1. zinc-blende AlSb, vacancy on Sb's site, charge +3, no free-carrier scattering: HSE06 (partly with r2SCAN force constants) + T-matrix and Boltzmann transport (remark: the same calculation in r2SCAN missed its lab check on dopants that give free carriers; the defect's scattering is probably a little low; a lower structure may have been missed; this charge state may not be the stable one) 300 K lattice thermal conductivity at a defect density of 1E17 cm-3 68.0 W/m-K, k_L (300 K, defect conc. 1e18 cm⁻³) 63.5 W/m-K, κ_ph (T = 300 K, n_def = 1 × 10¹⁹ cm⁻³) 41.0 W/m-K, phonon thermal conductivity at 300 K and a defect density of 1 × 10²⁰ cm⁻³ 13.8 W/m-K
2. wurtzite AlN (space group P63mc), B in an interstitial position (B_{i}), charge +3, no free-carrier scattering, 1e20 defects/cm³, averaged over directions: HSE06 (partly with r2SCAN force constants) + T-matrix and Boltzmann transport (remark: the same calculation in r2SCAN missed its lab check on dopants that give free carriers; the defect's scattering is probably a little low; from a small supercell, whose images affect the defect strongly) LTC at 300 K with the defect modelled as massless and altering only the interatomic force constants 135 W/m-K
3. 4H-SiC (space group P63mc), Be on C's site, 4H polytype, quasi-cubic (k) C site, charge +4, Be relaxed off the site, like an interstitial beside a vacancy, no free-carrier scattering, 1e20 defects/cm³, averaged over directions: r2SCAN + T-matrix and Boltzmann transport (remark: this method missed its lab check on dopants that give free carriers; the defect's scattering is probably a little low) κ_L (300 K, defect IFC perturbation only) 189 W/m-K
4. alpha-GaN, Si-for-Ga substitution (SiGa), charge +1, no free-carrier scattering, 1e20 defects/cm³, averaged over directions: HSE06 (partly with r2SCAN force constants) + T-matrix and Boltzmann transport (remark: the same calculation in r2SCAN missed its lab check on dopants that give free carriers; the defect's scattering is probably a little low) lattice contribution to thermal conductivity at 300 K including boundary scattering with L_b = 20 nm 17.9 W/m-K, lattice contribution to thermal conductivity at 300 K including boundary scattering with L_b = 100 nm 42.5 W/m-K, lattice contribution to thermal conductivity at 300 K including boundary scattering with L_b = 1000 nm 90.9 W/m-K
5. C (space group Fd-3m), Li on C's site, neutral, 3 unpaired electrons, 1e20 defects/cm³: r2SCAN + T-matrix and Boltzmann transport (remark: this method missed its lab check; leaves out scattering by the defect's spin or reorientation; rough, as an atom is too loosely held to be harmonic) κ_L (300 K, defect mass perturbation only) 2000 W/m-K, κ_L (300 K, defect IFC perturbation only) 592 W/m-K
6. beta-Si3N4, Zr-for-Si substitution (ZrSi), neutral, averaged over directions: r2SCAN + T-matrix and Boltzmann transport (remark: this method missed its lab check; may not be converged in the phonon mesh; this method makes the pure crystal's conductivity far too high) 300 K lattice thermal conductivity at a defect density of 1E17 cm-3 204 W/m-K, k_L (300 K, defect conc. 1e18 cm⁻³) 194 W/m-K, κ_ph (T = 300 K, n_def = 1 × 10¹⁹ cm⁻³) 147 W/m-K, phonon thermal conductivity at 300 K and a defect density of 1 × 10²⁰ cm⁻³ 67.9 W/m-K
7. monoclinic HfO2 (space group P21/c), C-for-Hf substitution (CHf), charge -4, C relaxed off the site, like an interstitial beside a vacancy, no free-carrier scattering, 1e20 defects/cm³, averaged over directions: HSE06 (partly with r2SCAN force constants) + T-matrix and Boltzmann transport (remark: the same calculation in r2SCAN missed its lab check on dopants that give free carriers; the defect's scattering is probably a little low; the host's anharmonic force constants fit less well than usual) lattice contribution to thermal conductivity at 300 K including boundary scattering with L_b = 20 nm 4.02 W/m-K, lattice contribution to thermal conductivity at 300 K including boundary scattering with L_b = 100 nm 5.56 W/m-K, lattice contribution to thermal conductivity at 300 K including boundary scattering with L_b = 1000 nm 7.47 W/m-K
8. diamond-cubic Ge, substitutional O (OGe), charge -2, O relaxed off the site, like an interstitial beside a vacancy, no free-carrier scattering: HSE06 (partly with r2SCAN force constants) + T-matrix and Boltzmann transport (remark: the same calculation in r2SCAN missed its lab check on dopants that give free carriers; rough, as it's largely extrapolated to long waves; rough, as its electronic state depends on the k-points; rough, as an atom is too loosely held to be harmonic; rough, as it relaxed to another structure than r2SCAN's; that move may be an artifact of one k-point) phonon heat conductivity for 1 × 10²¹ defects per cubic centimeter at 300 K 8.16 W/m-K